| compound | space group | theory | conduction-band effective mass [m_0] |
|---|---|---|---|
| SnGe4SiN8 | R3m | mBJ | 0.31 |
| SnCd2Se2S2 | Fmm2 | TASK | 0.32 |
| NbTaCd4N6 | C2 | DFT-HSE06 | 0.49 |
| BAlPSb | R3m | DFT-PBEsol | 0.31 |